Compound & Symmetry & Method & Remark & Bulk modulus [GPa] & lab value \\
\hline
orthorhombic SnSi$_{3}$ & Fmm2 & DFT-PBE & - & 64 & - \\
orthorhombic Ni$_{2}$Pt$_{3}$PdSi$_{3}$ & Amm2 & MACE-MPA-0 (machine-learned potential) & - & 159 & - \\
hexagonal HfZrN$_{2}$ & P$\bar{6}$m2 & PET-OMat-S (machine-learned potential) & - & 237 & - \\
rhombohedral PtAuIn$_{2}$Ge$_{2}$ & R$\bar{3}$m & SevenNet-l3i5 (machine-learned potential) & - & 64 & - \\
monoclinic HfTa$_{3}$Si$_{4}$ & Pm & PET-MAD-S 1.6 (machine-learned potential) & - & 189 & - \\
elemental silicon-II & - & DFT (r2SCAN) & - & 109 & Si (Fd-3m): bulk modulus = 98.8 GPa (300 K) \\
Cu & Fm-3m & DFT-PBEsol & - & 168 & bulk modulus = 137 GPa (fcc) \\
monoclinic Hf$_{3}$NbN$_{4}$ & C2/c & PET-MAD-S 1.6 (machine-learned potential) & - & 231 & - \\
InGa2AlO6 & R3 & DFT-PBE & - & 185 & - \\
HgTe & F-43m & Stillinger-Weber (force field) & - & 42 & bulk modulus = 44 GPa (cubic ZnS type, mean cation polyhedral modulus, equals crystal's by symmetry) \\
simple cubic elemental bismuth & - & DFT (r2SCAN) & - & 52 & Bi (R-3m): bulk modulus = 31.3 GPa (cast) \\
HfTaNbN3 & I4mm & SevenNet-l3i5 (machine-learned potential) & doubtful: it relaxed to a cell whose proportions differ from the given one's by over 8% & 204 & - \\
cubic TiO$_{2}$ (titanium(IV) oxide) & Fd$\bar{3}$m & DFT (r2SCAN) & - & 99 & TiO2 (rutile, P42/mnm): bulk modulus = 217.1 GPa (adiabatic) \\
W (wolfram) & - & DFT (LDA) & - & 345 & bulk modulus = 311 GPa (bcc) \\
monoclinic Co$_{3}$Cu & C2/m & EAM (force field) & - & 166 & - \\
CoRhAl2 & P4/mmm & SevenNet-0 (machine-learned potential) & - & 188 & - \\
rock salt indium(II) selenide & Fm$\bar{3}$m & r²SCAN+D3(BJ)-ATM+SOC & - & 60 & bulk modulus = 51.2 GPa (rock-salt, high-pressure phase, equation of state extrapolated to zero pressure, powder XRD) \\
MgSc2GeO6 & P21/c & DFT-PBEsol & - & 177 & - \\
rhombohedral Pb$_{2}$SSe & R$\bar{3}$m & DFT-PBE & - & 50 & - \\
rhombohedral InAlO$_{3}$ & R3c & SevenNet-0 (machine-learned potential) & - & 161 & - \\
rock salt tin monophosphide & - & DFT-PBE & - & 74 & - \\
cubic perovskite CaNbO3 & Pm-3m & DFT-PBEsol & - & 193 & - \\
Pb3SnO & Pm-3m & MACE-MPA-0 (machine-learned potential) & - & 64 & - \\
TiB12C2 & R-3m & PET-OMAD-S (machine-learned potential) & - & 209 & - \\